Simulation summary

Hf2Sn (P63/mmc)
functional: WC
remark: doubtful
DOS within ~0.2 eV of E_F: 0.419 states/eV per atom

Rh2CuSi2 (P4/mbm)
functional: DFT-HSE06
DOS within ~0.2 eV of E_F: 0.162 states/eV per atom

MgScIrRh (F-43m)
functional: mBEEF
DOS within ~0.2 eV of E_F: 0.395 states/eV per atom
average Fermi velocity: 8.121 10⁵ m/s

Ni2AuCd (P4/mmm), +0.5% uniaxial strain along [100]
functional: WC
DOS within ~0.2 eV of E_F: 0.996 states/eV per atom
average Fermi velocity: 2.844 10⁵ m/s

Ag4SnSb (P4/mmm)
functional: DFT (LDA)
remark: doubtful
DOS within ~0.2 eV of E_F: 0.313 states/eV per atom

Co2AlGe (P4/mmm), at the lattice parameters of Co2AlSi
functional: LDA (VWN)
DOS within ~0.2 eV of E_F: 0.667 states/eV per atom
average Fermi velocity: 3.043 10⁵ m/s
degree of spin polarisation around E_F: -6.39 %
highest spin moment of any atom: 0.413 Bohr magnetons

WPt2Ni (I-4m2), at the lattice parameters of TaPt2Ni
functional: DFT-r2SCAN
DOS within ~0.2 eV of E_F: 0.644 states/eV per atom
average Fermi velocity: 4.011 10⁵ m/s
highest spin moment of any atom: 0.000 Bohr magnetons
free-carrier plasma energy averaged over all directions: 4.701 eV
ħω_p,ab: 5.333 eV
ħω_p,c: 3.068 eV

Ni5Al3 (Cmmm), (010) plane strained biaxially by +3%
functional: optB88-vdW
DOS within ~0.2 eV of E_F: 0.471 states/eV per atom
strain energy per atom: 12.55 meV per atom
half-trace of the in-plane stress tensor (compression negative): 5.244 GPa

MoPt2 (Immm), (100) plane strained biaxially by -0.8%
functional: HISS
DOS within ~0.2 eV of E_F: 0.452 states/eV per atom
average Fermi velocity: 6.921 10⁵ m/s
strain energy per atom: 3.890 meV per atom
half-trace of the in-plane stress tensor (compression negative): -5.160 GPa

Pt3Al (Pm-3m), -1.5% uniaxial strain along [111]
functional: LDA (VWN)+SOC
DOS within ~0.2 eV of E_F: 0.641 states/eV per atom
average Fermi velocity: 3.552 10⁵ m/s

Ta2MoSe4Te2 (P3m1)
functional: r²SCAN+rVV10
DOS within ~0.2 eV of E_F: 0.646 states/eV per atom

AsGa2Al2N5 (R3m)
functional: AM05
DOS within ~0.2 eV of E_F: 0.485 states/eV per atom

SrMgIn2Zn2 (P-3m1)
functional: optB88-vdW
DOS within ~0.2 eV of E_F: 0.415 states/eV per atom

SrMgAgSn2 (I-4m2), -3% [001] uniaxial strain
functional: DFT-r2SCAN
DOS within ~0.2 eV of E_F: 0.220 states/eV per atom
σ (uniaxial, tension positive): -2.419 GPa

TaPt (P4/nmm)
functional: DFT-r2SCAN
DOS within ~0.2 eV of E_F: 0.426 states/eV per atom
average Fermi velocity: 5.999 10⁵ m/s
Voigt–Reuss–Hill shear modulus: 91.45 GPa
E_Hill: 244.4 GPa
elastic constant C11: 315.3 GPa
elastic constant C12: 250.8 GPa

Sc4P3Se (I4/mmm)
functional: GAM
DOS within ~0.2 eV of E_F: 0.242 states/eV per atom

Ti2Pb (Cmcm)
functional: DFT-PBEsol
DOS within ~0.2 eV of E_F: 1.172 states/eV per atom

LiRh2Al (Fm-3m)
functional: DFT-PBEsol
DOS within ~0.2 eV of E_F: 0.705 states/eV per atom
average Fermi velocity: 5.448 10⁵ m/s

Ru3Ir (P63/mmc)
functional: MS2
DOS within ~0.2 eV of E_F: 0.843 states/eV per atom

IrRh5Ni3 (P31m), at the lattice parameters of Co5IrNi3
functional: r²SCAN+rVV10
DOS within ~0.2 eV of E_F: 1.202 states/eV per atom

Ru2CuAl (Pmmm)
functional: DFT (LDA)
DOS within ~0.2 eV of E_F: 1.297 states/eV per atom
average Fermi velocity: 3.395 10⁵ m/s

Mg2Rh4GaSi (P4/mmm)
functional: DFT-r2SCAN
DOS within ~0.2 eV of E_F: 0.175 states/eV per atom

LaRu2SiAs (I4mm), (001) plane strained biaxially by -1%
functional: MS-B86bl
DOS within ~0.2 eV of E_F: 0.445 states/eV per atom
strain energy per atom: 3.891 meV per atom
half-trace of the in-plane stress tensor (compression negative): -3.179 GPa

CSi3 (R3m)
functional: DFT (LDA)
DOS within ~0.2 eV of E_F: 0.212 states/eV per atom
average Fermi velocity: 7.529 10⁵ m/s

Ca2Pd3Ga (R-3m)
functional: DFT-PBEsol
DOS within ~0.2 eV of E_F: 0.397 states/eV per atom
Voigt–Reuss–Hill shear modulus: 39.27 GPa
E_Hill: 104.0 GPa
elastic constant C11: 169.2 GPa
elastic constant C12: 58.83 GPa
elastic constant C13: 63.55 GPa

Pb4GeSn3 (Amm2)
functional: DFT-HSE06
DOS within ~0.2 eV of E_F: 0.134 states/eV per atom

RhIrAl2 (Fm-3m)
functional: BEEF-vdW
DOS within ~0.2 eV of E_F: 0.354 states/eV per atom
average Fermi velocity: 4.353 10⁵ m/s

GaAlNAs (R3m), +2.4% shear strain between [0001] and [11-20]
functional: DFT-HSE06
DOS within ~0.2 eV of E_F: 0.112 states/eV per atom

AuCu7 (Fm-3m)
functional: DFT-PBEsol
DOS within ~0.2 eV of E_F: 0.305 states/eV per atom
Voigt–Reuss–Hill shear modulus: 58.02 GPa
E_Hill: 156.2 GPa
elastic constant C11: 211.1 GPa
elastic constant C12: 147.4 GPa
elastic constant C44: 86.62 GPa

WV2S5Te (Cm), at the lattice parameters of WMo2S5Te
functional: HSE06+D3(BJ)
DOS within ~0.2 eV of E_F: 0.147 states/eV per atom
degree of spin polarisation around E_F: -59.02 %
highest spin moment of any atom: 1.052 Bohr magnetons

Sr2IrZn (Amm2)
functional: vdW-DF2
DOS within ~0.2 eV of E_F: 0.503 states/eV per atom
average Fermi velocity: 4.226 10⁵ m/s

Sc3Sb (Pm-3n)
functional: AM05
DOS within ~0.2 eV of E_F: 1.429 states/eV per atom